{"compound": "Cl2 adsorption complex on clean Rh(111)", "system": "coverage 1.01 per nm², reacted: split into 2 × Cl (on Rh), 1 Cl-Cl bond opened", "method": "RPBE", "shortest bond from adsorbate Cl to surface Rh [Å]": 2.46}
{"compound": "CH3Cl adsorbate on the Al/Rh-terminated RhAl(110) facet", "method": "rev-vdW-DF2", "shortest bond from adsorbate Cl to surface Rh [Å]": 2.57, "longest C-H bond length within the adsorbate [Å]": 1.10, "C-Cl bond length within the adsorbate [Å]": 1.81}